With PBEsol ΔSCF on r2SCAN+rVV10 geometries, we obtain for a surface Hf atom (bonded to 6 O, and to Cl of the adsorbate; 3.3 Å below the adsorbate-free surface's top heavy atom; one of 2 alike) beside intact adsorbed ZrCl4 on amorphous HfO2 surface at a coverage of 6.7 OH per nm² (coverage 0.84 per nm²) (remark: its lab check passed, but had no case like this; one small patch, and a learned potential made the glass; a bond of the surface opens; less sure for a transition metal in a compound) a core-level Hf 4f7/2 binding-energy shift (relative to the substrate's own line) of 0.14 eV.
Calculations on Ca incorporated on the Ga sublattice in GaInZnO4 (space group R3m) (ordered model, charge -1) with PBEsol (partly with r2SCAN force constants) + T-matrix (remark: not checked against measurements; the defect's scattering is probably a little low; a weak resonance can come from the cell's size; the real, disordered material conducts heat much less well) yield a resonant phonon-scattering frequency of 2.3 THz.
With HSE, we obtain for P incorporated on the Si sublattice in β-Si3N4 (net spin 0 μB at charge -1 and 1 μB at charge -2) (remark: it has rearranged away from the named sites; one charge is never the lowest (negative U)) a mass-weighted displacement ΔQ between the charge states (-1/-2) of 2.81 amu^½ Å and a largest displacement of an atom between the charge states (-1/-2) of 0.42 Å.
Calculations on a Zr atom (bonded to 4 Cl, and to 3 O of the surface) of intact adsorbed ZrCl4 on amorphous Al2O3 surface at a coverage of 7.2 OH per nm² (coverage 0.90 per nm²) with r2SCAN on r2SCAN+rVV10 geometries (remark: one small patch, and a learned potential made the glass; the surface is metastable, as it has a lower form; a bond of the surface opens) yield a Bader charge of Zr (ground state) of 2.51 e, a Bader charge of Zr (with the core hole, counting its charge) of 2.44 e and an adsorbate's gain of Bader electrons with the core hole (which overstates the charge transfer) of 0.34.
Calculations on the Σ3 (112)[1-10] symmetric tilt grain boundary (coherent twin) in bcc Mo with LAK + Landauer transport (remark: the same calculation in r2SCAN missed its lab check) yield a specific resistance of 0.667 fΩ m², a mean electron reflection probability of 43.4 % and a Landauer conductance per area of 0.6505 ×10¹⁵ S/m².
Calculations on C on Si's site next to S on O's site in α-quartz SiO2 (space group P3221) (charge 0, C1 symmetry, local vibrational mode: the highest of 3, in a phonon gap) with r²SCAN yield a share of the mode's kinetic energy (on the defect's C) of 0.39, a share of the mode's kinetic energy (on an O 1.39 Å from the defect's C, the higher in share of 2 such) of 0.18, a share of the mode's kinetic energy (on an O 1.39 Å from the defect's C, the lower in share of 2 such) of 0.15, a share of the mode's kinetic energy (on a nearby O) of 0.07 and an angle of the motion from the c axis (for the defect's C) of 34 degrees.
With r2SCAN ΔSCF on r2SCAN+rVV10 geometries, we obtain for a Ta atom (bonded to 5 Cl, and to 3 Ru of the surface) of intact adsorbed TaCl5 on bare Ru(0001) (coverage 0.99 per nm²) (remark: not checked against measurements; less sure for a transition metal in a compound) a core-level Ta 4f7/2 binding-energy shift (relative to Ta bonded to 5 Cl in gaseous TaCl5, after adding the adsorbate-free surface's work function) of -4.72 eV, an initial-state part of the Ta 4f7/2 shift (relative to Ta bonded to 5 Cl in gaseous TaCl5, after adding the adsorbate-free surface's work function) of -1.43 eV and a final-state (screening) part of the Ta 4f7/2 shift (relative to Ta bonded to 5 Cl in gaseous TaCl5, after adding the adsorbate-free surface's work function) of -3.29 eV.
With r2SCAN molecular dynamics, we obtain for the recoil ejection of SiH3 from the surface of initially bare Si(100), with buckled dimers (p(2×2)), then modified (added H: 13.5 per nm²) (kick along the outward normal to the group SiH3 as a whole, which has 1 Si-Si bond to the surface and whose Si lies 0.90 Å below the highest atom, 1.18 nm² cell at 0 K) (remark: this method missed its lab check on differences between elements' cohesive energies; the threshold for a recoil of one of its atoms alone could be quite different) a threshold recoil energy of 3.76 eV and a ratio of the threshold recoil energy to the frozen-atom removal energy of 1.28.